Computed values

Within r²SCAN, against HSE06's band edges, Na on Be's site in LiBe2InTe4 in I-4 is found to have an acceptor level above the VBM of 0.25 eV, an ionisation energy of the defect's deepest level with respect to the closer band edge of 0.25 eV, an acceptor-related emission peak energy of 1.65 eV and a classical barrier for nonradiative carrier capture of 6.26 eV. Within a hydrogen-like model (on r²SCAN's band mass), an As-for-Te substitution in Be2PoTe in Pna21 (remark: a hydrogen-like estimate) is found to have an acceptor level above the VBM of 0.09 eV and an ionisation energy of the defect's deepest level with respect to the closer band edge of 0.09 eV.